Simulation summary

formula  space group  method  result
RbCON4H  P-1  r2SCAN meta-GGA  Bader partial charge averaged over Rb sites 0.90 e; Bader partial charge averaged over C sites 1.86 e; Bader partial charge averaged over O sites -1.32 e; Bader partial charge averaged over N sites -0.50 e; Bader partial charge averaged over H sites 0.54 e
LaMg11In  C2/m  r2SCAN meta-GGA  Bader partial charge averaged over La sites 1.12 e; Bader partial charge averaged over Mg sites 0.72 e; Bader partial charge averaged over In sites -4.57 e
ScSbSe3  R3m  GW (G₀W₀@r2SCAN)  computed E_gap 1.3 eV
CsPbNpCl6  Imma  r2SCAN+U  energy above the convex hull 107 meV per atom; density ρ 3.45 g cm⁻³